{"formula": "Si₃N₄(0001) (β phase, OH: 6.0 nm⁻², NH: 6.0 nm⁻²)", "case": "surface N atom (bonded to 2 H and 2 Si; donating 2 H bonds to O; 1.3 Å below the adsorbate-free surface's top heavy atom) beside intact adsorbed HfCl4, surface concentration Γ = 0.67 nm⁻²", "xc": "r2SCAN on r2SCAN+rVV10 geometries", "remark": "the surface is metastable, as it has a lower form; a bond of the surface opens", "atoms-in-molecules (AIM) charge on N in the ground state [e]": -1.79, "Bader atomic charge q(N) in the core-hole final state, hole charge counted [e]": -1.53}
{"formula": "boron nitride", "sg": "F4̄3m, No. 216", "case": "nitrogen antisite on the boron site, most favourable atomic arrangement for each defect charge", "xc": "DD-r2SCAN", "remark": "not checked against measurements", "relaxation volume for q = +1, EF at the VBM [Å^3]": 1.3, "relaxation volume for q = +1, EF at the CBM [Å^3]": 1.9, "∂E^f/∂ε_biax, (001) plane, tensile ε > 0, q = +1, EF = VBM [meV/%]": -53, "dE_f/dε for uniaxial stress ∥ [110] (ε > 0 in tension, q = +1, EF = E_VBM, min. over orientations) [meV/%]": -103, "formation energy change per unit tensile strain under [110] uniaxial stress, highest value over orientations, q = +1, EF at the valence band maximum [meV/%]": 49}